Calculated properties

Within r²SCAN, a single niobium impurity atom in fluorite-type CoSi2 [#225] (remark: it replaces Si; with a chemical potential of -0.25 eV for the replaced atom) is found to have a solution energy relative to the elemental solute of 0.33 eV. Within r²SCAN, a single tungsten impurity atom in DyNi2Ga3 [#191] (remark: it replaces Ga; with a chemical potential of -0.51 eV for the replaced atom) is found to have a solution energy relative to the elemental solute of 1.31 eV. Within r²SCAN, a single gallium impurity atom in tetragonal Ta5Si3 (remark: it replaces Si; with a chemical potential of -1.54 eV for the replaced atom) is found to have a solution energy relative to the elemental solute of -1.08 eV. A single manganese impurity atom in MgAg2In [#225] was studied in r²SCAN (remark: it replaces Mg; with a chemical potential of -0.46 eV for the replaced atom), where its solution energy relative to the elemental solute equals 0.16 eV.